Calculations on the reaction HCOOH* → HCO* + OH* on Rh(111) precovered with 1.3 hfac per nm² (1.57 nm² cell, hfac: hexafluoroacetylacetonate) with r2SCAN+rVV10//rev-vdW-DF2 (remark: the same calculation in rev-vdW-DF2 missed its lab check on clean surfaces' barriers; the barrier may be too high, as the path starts above the reactants' lowest state; the slab's lower magnetic state isn't used) yield an E_a from the adsorbed reactant of 0.54 eV and a transition-state energy relative to the separately adsorbed products of 0.73 eV.
Calculations on the dissociation of adsorbed (CH3)3CNH2 into adsorbed CH3C(CH2)(CH3)NH2 and H on Co(0001) with optB88-vdW//rev-vdW-DF2 (remark: the same calculation in rev-vdW-DF2 missed its lab check) yield an E_a from the adsorbed reactant of 0.94 eV and a TS energy vs. gas-phase reactant of -0.27 eV.
Calculations on the elementary step (CH3)3CNH2* → (CH3)3CNH* + H* over Mo(110) in the presence of 1.7 adsorbed PhEt molecules per nm² (1.75 nm² cell, PhEt: ethylbenzene) with rev-vdW-DF2 (remark: this method missed its lab check on clean surfaces' barriers; the barrier may be too high, as the path starts above the reactants' lowest state; the layer rearranges into a higher form than its reference, and a lower one may exist; the search may have missed a lower arrangement of the layer) yield an E_a from the adsorbed reactant of 0.92 eV.
With optB88-vdW//rev-vdW-DF2, we obtain for the reaction Ni(dmap)* → Ni* + dmap* on Al-terminated Ni2Al3(10-11) (dmap: 1-dimethylamino-2-propoxide) (remark: the same calculation in rev-vdW-DF2 missed its lab check; an earlier saddle may be higher) an E_a from the adsorbed reactant of 0.79 eV.